NaCaTaO4 (Cmcm) by r2SCAN => a-axis hole effective mass 0.98 m0, effective mass of holes in the c direction 5.0 m0, mh* (∥ b) 21 m0
SrVHTeO6 (P21/c) by r2SCAN => mh* (∥ b) 3.2 m0, hole effective mass at 28 degrees from the direction perpendicular to the bc plane 12 m0
TlHF3 (C2/c) by r2SCAN => hole effective mass at 3° from the c axis 0.91 m0, mh* (∥ b) 1.8 m0, hole effective mass at 3 degrees from the direction perpendicular to the bc plane 5.7 m0
MgAsSe3 (R-3) by r2SCAN+rVV10 => effective mass of holes in the a–b plane 0.98 m0, effective mass of holes in the c direction 2.1 m0
CaSmCuO3Cl (P4/nmm) by r2SCAN => effective mass of holes in the a–b plane 0.36 m0
BaHg2ZnF8 (P2/m) by r2SCAN => effective mass of holes in the [101] direction 2.6 m0, mh* (∥ b) 3.3 m0, effective mass of holes at an angle of 10° to [10−1] 6.9 m0
Ca3Al2TiO8 (P21) by r2SCAN => mh* (∥ b) 0.89 m0, a-axis hole effective mass 1.4 m0
Ba2NdCu2NbO8 (P4/mmm) by r2SCAN => effective mass of holes in the a–b plane 0.44 m0